Simulation summary

An O atom (bonded to 1 In, 1 Ga and 1 Zn; 3.09 Å from the defect) at an O vacancy (charge +2; the missing O was bonded to 1 In and 2 Zn; nearest metals In at 2.3 Å, Zn at 2.5 Å, Zn at 2.8 Å, Ga at 3.2 Å and Ga at 3.4 Å) in low-density a-InGaZnO₄ (ρ = 4.75 g/cm³) was studied in r2SCAN (remark: such values missed their lab check; a learned potential made the glass), where its C_Q(¹⁷O) equals 3.56 MHz and its electric field gradient asymmetry parameter equals 0.53.
B_Mo in MoSi₂(110) (tetragonal, Mo/Si termination, site depth 0.1 Å) (B moves off-site on relaxation) was studied in rev-vdW-DF2 (remark: this method missed its lab check on pure metals), where its E_form(B_Mo) with respect to BH₃(g) − 3/2 H₂(g) and solid Mo equals 1.27 eV.